hexagonal lanthanum oxide, lanthanum-site aluminum paired with lanthanum-site aluminum (AlLa–AlLa), charge 0, atom: O with 5 La at 2.44 to 2.86 Å, 3.6 Å from the defect
functional: PBEsol ΔSCF on r²SCAN geometries
remark: such values missed their lab check
O 1s core-level shift relative to the same site in the perfect crystal: -0.22 eV
O 1s core-level shift with respect to the site-averaged pristine bulk value: -0.48 eV

a-In–Ga–Zn–O with cation ratio In:Ga:Zn = 1:4:1, O atom (neighbours Ga at 1.95 Å (which has 5 O), Ga at 2.10 Å (5 O), In at 2.14 Å (5 O), In at 2.17 Å (6 O); 2.45 Å from the defect) at an O vacancy (charge 0; the missing O was bonded to 1 In, 2 Ga and 1 Zn; nearest metals Ga at 1.5 Å, Zn at 1.7 Å, Ga at 2.3 Å, In at 2.3 Å and Ga at 3.5 Å)
functional: LAK ΔSCF on r²SCAN geometries
remark: not checked against measurements; a learned potential made the glass
O 1s BE shift vs. mean O BE of the defect-free film: 0.24 eV

a-HfO$_{2}$/a-InGa$_{3}$Zn$_{2}$O$_{8}$ stack, O atom (bonded to 3 Ga at 1.86 to 1.87 Å; 2.9 Å from the defect's centre; 3.3 Å into the amorphous InGa3Zn2O8 from the interface) at an O vacancy with added F (charge +1; 1.1 Å into the amorphous InGa3Zn2O8 from the interface) in a stack
functional: r²SCAN ΔSCF on HSE06 geometries
remark: atoms' shifts narrowly missed their lab check; one small model of the interface; includes a wider rearrangement of the stack
O 1s CLS vs. the same atom with the defect absent: 0.81 eV

rhombohedral lanthanum aluminate (space group R$\bar{3}$c, rhombohedral), hydrogen in an interstitial position paired with aluminum-site magnesium (H$_{i}$–Mg$_{Al}$), charge 0, atom: O with 1 H at 0.99 Å, 1 Al at 1.90 Å, 1 Mg at 2.10 Å and 4 La at 2.56 to 2.98 Å, 1.0 Å from the defect
functional: r²SCAN ΔSCF
remark: such values missed their lab check
O 1s core-electron binding energy shift (ΔCEBE) relative to the pristine lattice: 2.19 eV
initial-state O 1s binding-energy shift with respect to the pristine crystal: 1.61 eV
core-hole screening component of the oxygen 1s XPS chemical shift vs. the defect-free crystal: 0.58 eV